rev-vdW-DF2 run on SiH2CH3 on tetragonal MoSi2(112), Si-terminated, precovered with (CH3)3CN (2.4 nm⁻²), 1.65 nm² cell finished: net adsorbate charge (Bader partitioning of the electron density) = -0.07 e, ΔΦ_ads = 0.00 eV, highest unscaled harmonic adsorbate frequency ω_max = 3057 cm⁻¹
rev-vdW-DF2 run on Rh(Me-amd)(CO)2 adsorbed on Rh(111) precovered with 15.9 Zn per nm², 1.57 nm² cell, Me-amd: N,N'-dimethylacetamidinate finished: net adsorbate charge (Bader partitioning of the electron density) = -0.41 e, ΔΦ_ads = -0.59 eV, highest unscaled harmonic adsorbate frequency ω_max = 3030 cm⁻¹
rev-vdW-DF2 run on NH3 on (CH3)3CN-precovered Mo(321) (3.0 (CH3)3CN/nm²), 1.67 nm² cell (remark: the layer rearranges into a lower form than its reference; the search may have missed a lower arrangement of the layer) finished: net adsorbate charge (Bader partitioning of the electron density) = 0.03 e, ΔΦ_ads = -0.22 eV, highest unscaled harmonic adsorbate frequency ω_max = 3422 cm⁻¹
r2SCAN+rVV10 run on AlEt3 adsorbed on α-cristobalite SiO2(101) with 4.9 F per nm², coverage 0.61 per nm², intact finished: Bader net charge on the adsorbed molecule or its fragments = 0.04 e, adsorption-induced vacuum level shift = 0.16 eV
rev-vdW-DF2 run on CH2OH/Ir(211) (methylcyclopentadienyl precoverage 1.6 nm⁻²), 1.82 nm² cell finished: net adsorbate charge (Bader partitioning of the electron density) = -0.16 e, ΔΦ_ads = -0.16 eV, highest unscaled harmonic adsorbate frequency ω_max = 3566 cm⁻¹
r2SCAN+rVV10 run on OH on clean amorphous Al2O3, coverage 0.90 per nm², intact (remark: one small patch, and a learned potential made the glass; a bond of the surface opens) finished: Bader net charge on the adsorbed molecule or its fragments = -0.87 e, adsorption-induced vacuum level shift = -0.52 eV, absolute Hirshfeld spin moment of the adsorbate = 0.00 μ_B
rev-vdW-DF2 run on CH3O on Ru(10-15) precovered with C(CH2)3 (trimethylenemethane) at 2.2 per nm², 1.35 nm² cell, tmm: trimethylenemethane (remark: the layer rearranges into a lower form than its reference; the search may have missed a lower arrangement of the layer) finished: net adsorbate charge (Bader partitioning of the electron density) = -0.50 e, ΔΦ_ads = -0.13 eV, highest unscaled harmonic adsorbate frequency ω_max = 2979 cm⁻¹
rev-vdW-DF2 run on atomic H adsorbed on Al/Ni-terminated NiAl(110) precovered with 2.4 dmap per nm², 1.64 nm² cell, dmap: 1-dimethylamino-2-propoxide (remark: the layer rearranges into a lower form than its reference) finished: net adsorbate charge (Bader partitioning of the electron density) = -0.44 e, ΔΦ_ads = -0.03 eV, highest unscaled harmonic adsorbate frequency ω_max = 1221 cm⁻¹
rev-vdW-DF2 run on CH2CCHC(CH)O adsorbate on the Al/Ru-terminated RuAl(110) facet finished: net adsorbate charge (Bader partitioning of the electron density) = -1.97 e, ΔΦ upon adsorption (1 adsorbate per 1.01 nm²) = -0.17 eV, highest unscaled harmonic adsorbate frequency ω_max = 3004 cm⁻¹